Simulation summary

formula & space group & system & functional & remark & cut-off frequency below which phonon modes account for 50% of the lattice heat conduction [THz] & cutoff phonon mean free path for 50% accumulation of κ$_{lat}$ [nm] \\
\hline
3C-SiC & F$\bar{4}$3m & point defect $\mathrm{Bi_{Si}}$, charge state +1, free-carrier scattering neglected, defect concentration 1 × 10²⁰ cm⁻³, T = 300 K, RTA & HSE06 (partly with r2SCAN force constants) + T-matrix and Boltzmann transport & the same calculation in r2SCAN missed its lab check on dopants that give free carriers; the defect's scattering is probably a little low; from a small supercell, whose images affect the defect strongly & 7.0 & 73 \\
zincblende GaP & F$\bar{4}$3m & point defect $\mathrm{O_{i}}$, charge state -2, free-carrier scattering neglected, defect concentration 1 × 10²⁰ cm⁻³, T = 300 K, RTA & PBEsol (partly with r2SCAN force constants) + T-matrix and Boltzmann transport & the same calculation in r2SCAN missed its lab check on dopants that give free carriers; the defect's scattering is probably a little low & 1.3 & 660 \\
monoclinic Ga$_{2}$O$_{3}$ & - & vacant O lattice site, four-coordinate oxygen site, q = +2, defect density 1 × 10²⁰ cm⁻³, RTA at 300 K without phonon-carrier scattering & HSE06 (partly with r2SCAN force constants) + T-matrix and Boltzmann transport & the same calculation in r2SCAN missed its lab check on dopants that give free carriers; the defect's scattering is probably a little low; a lower structure may have been missed; this charge state may not be the stable one & 2.1 & 74 \\
cubic diamond (C) & - & point defect $\mathrm{In_{C}}$, charge state -1, free-carrier scattering neglected, defect concentration 1 × 10²⁰ cm⁻³, T = 300 K, RTA & PBEsol (partly with r2SCAN force constants) + T-matrix and Boltzmann transport & the same calculation in r2SCAN missed its lab check on dopants that give free carriers; from a small supercell, whose images affect the defect strongly & 12 & 120 \\
β-Si$_{3}$N$_{4}$ & - & point defect $\mathrm{Na_{Si}}$, charge state -3, free-carrier scattering neglected, defect concentration 1 × 10²⁰ cm⁻³, T = 300 K, RTA & HSE06 (partly with r2SCAN force constants) + T-matrix and Boltzmann transport & the same calculation in r2SCAN missed its lab check on dopants that give free carriers; the defect's scattering is probably a little low; this method makes the pure crystal's conductivity far too high & 2.6 & 430 \\
wurtzite GaN & P63mc & interstitial Al, charge +3, no free-carrier scattering, 1e20 defects/cm³, 300 K, relaxation-time approximation & r2SCAN + T-matrix and Boltzmann transport & this method missed its lab check on dopants that give free carriers; the defect's scattering is probably a little low & 1.5 & 1100 \\
alpha-Al$_{2}$O$_{3}$ & - & vacant Al lattice site, charge state -3, free-carrier scattering neglected, defect concentration 1 × 10²⁰ cm⁻³, T = 300 K, RTA & HSE06 (partly with r2SCAN force constants) + T-matrix and Boltzmann transport & the same calculation in r2SCAN missed its lab check on dopants that give free carriers; the defect's scattering is probably a little low; the change in the bonds probably reaches beyond the atoms calculated; a lower structure may have been missed; this charge state may not be the stable one & 3.9 & 61 \\
zinc-blende GaAs & F-43m & Cl on As's site, neutral, Cl relaxed off the site, 1e20 defects/cm³, 300 K, relaxation-time approximation & PBEsol (partly with r2SCAN force constants) + T-matrix and Boltzmann transport & the same calculation in r2SCAN missed its lab check; rough, as an atom is too loosely held to be harmonic & 1.7 & 46 \\
bixbyite In$_{2}$O$_{3}$ & Ia$\bar{3}$ & vacant In lattice site, In site with C2 symmetry, charge state -3, free-carrier scattering neglected, defect concentration 1 × 10²⁰ cm⁻³, at 300 K, within the RTA & r2SCAN + T-matrix and Boltzmann transport & this method missed its lab check on dopants that give free carriers; the defect's scattering is probably a little low; the change in the bonds probably reaches beyond the atoms calculated; a lower structure may have been missed; this charge state may not be the stable one & 1.2 & 150 \\
zinc-blende BP & F-43m & O on P's site, neutral, 1 unpaired electron, 1e20 defects/cm³, 300 K, relaxation-time approximation & r2SCAN + T-matrix and Boltzmann transport & this method missed its lab check; leaves out scattering by the defect's spin or reorientation & 4.1 & 610 \\
c-BN & - & point defect $\mathrm{Al_{i}}$, charge state +3, free-carrier scattering neglected, defect concentration 1 × 10²⁰ cm⁻³, T = 300 K, RTA & HSE06 (partly with r2SCAN force constants) + T-matrix and Boltzmann transport & the same calculation in r2SCAN missed its lab check on dopants that give free carriers; the defect's scattering is probably a little low & 4.8 & 980 \\
zincblende ZnSe & F$\bar{4}$3m & point defect $\mathrm{Be_{Zn}}$, uncharged defects at 1E20/cm3, 300 K, relaxation-time approx. & HSE06 (partly with r2SCAN force constants) + T-matrix and Boltzmann transport & the same calculation in r2SCAN missed its lab check; a lower structure may have been missed; this charge state may not be the stable one & 1.3 & 110 \\